With r2SCAN+rVV10, we obtain for Sr6As2PN (P2_1/c, monoclinic) an electron effective mass of 0.22 m_e.

With r2SCAN, we obtain for YAl2CmO6 (Imm2, orthorhombic) an electron effective mass of 4.10 m_e.